6H-ZnSe / r2SCAN / E above hull 0.0 meV/atom / crystal binding energy relative to isolated atoms 2.85 eV atom⁻¹ / calculated density 5.27 g/cm^3; vs lab value: ZnSe (F-43m): density 5.266 g/cm³; ZnSe (phase not stated): cohesive energy 125 kcal/mol (four-coordinate structure)
NdPdBi (space group F-43m), electrons / r²SCAN with spin–orbit coupling (remark: The undoped crystal's own electrons and holes change the coefficient by 10 μV/K or more up to 10¹⁹ per cm³ at 300 K, up to 10²⁰ at 600 K and up to 10²⁰ at 900 K, and the second set's often at heavier doping and lower temperature too. Those values hang on the gap, and on giving electrons and holes the same relaxation time. In the DFT code and without spin-orbit coupling, HSE06 gives these bands a gap of 0.35 eV) / Seebeck coefficient S at T = 600 K and doping concentration 1e+18 cm⁻³ -10 μV K⁻¹ / Seebeck coefficient S at T = 600 K and doping concentration 1e+19 cm⁻³ -63 μV K⁻¹ / Seebeck coefficient S at T = 600 K and doping concentration 1e+20 cm⁻³ -230 μV K⁻¹ / Seebeck coefficient S at T = 600 K and doping concentration 1e+21 cm⁻³ -92 μV K⁻¹
Cd4ZnTe5 (space group No. 160) / r2SCAN / powder SHG coefficient 56.6 pm/V / max. d_SHG (all polarizations parallel) 85.6 pm/V / Miller's delta 0.196 pm/V
Fe9O10 (space group P-1) / HSE06 / electronic part of the relative permittivity (εel) 5.72 / refractive index (RI) 2.39 / birefringence δ 0.308 / reflectance in the transparent region below the gap 0.168 / optical polarizability 28.9 Å³ per formula unit
HoCuS2 (space group No. 62) / r2SCAN / specific isochoric heat capacity cv at T = 298 K 0.317 J/g·K
half-Heusler TiPdSn, T = 600 K / r2SCAN / phonon frequency below which 50% of the heat is carried 59 cm⁻¹ / phonon frequency below which 90% of the heat is carried 117 cm⁻¹
hexagonal WSi2 (space group No. 180), electrons / HSE06 with spin–orbit coupling / highest power factor normalised by the relaxation time at 300 K 24 ×10¹⁰ W/(m K² s) / highest power factor normalised by the relaxation time at 600 K 66 ×10¹⁰ W/(m K² s) / highest power factor normalised by the relaxation time at 900 K 98 ×10¹⁰ W/(m K² s)
Na14Cd2O9 (space group No. 147) / HSE06 / electronic part of the relative permittivity (εel) 2.87 / refractive index (RI) 1.69 / birefringence δ 0.004 / reflectance in the transparent region below the gap 0.066 / optical polarizability 33.7 Å³ per formula unit